Simulation summary

[r²SCAN+SOC] orthorhombic Au-Ag compound Au3Ag in Pmm2, #25, at 3 GPa: near-Fermi-level density of states (DOS, window half-width ≈ 0.2 eV) = 0.321 states/eV per atom, Fermi velocity averaged over the Fermi surface = 10.30 10⁵ m/s
[PBEsol] delta′-NbN, +1% biaxial strain in the (11-20) plane, other dimensions held: near-Fermi-level density of states (DOS, window half-width ≈ 0.2 eV) = 0.211 states/eV per atom, Fermi velocity averaged over the Fermi surface = 4.499 10⁵ m/s, total energy per atom referenced to zero strain = 5.226 meV atom⁻¹, average of the two in-plane principal stresses (tension taken as positive) = 7.849 GPa
[AM05] orthorhombic Sr-Pd compound SrPd in Cmcm, #63: near-Fermi-level density of states (DOS, window half-width ≈ 0.2 eV) = 0.285 states/eV per atom, Fermi velocity averaged over the Fermi surface = 3.504 10⁵ m/s
[rev-vdW-DF2] rhombohedral Ca-Cu compound CaCu in R-3m, #166: near-Fermi-level density of states (DOS, window half-width ≈ 0.2 eV) = 0.588 states/eV per atom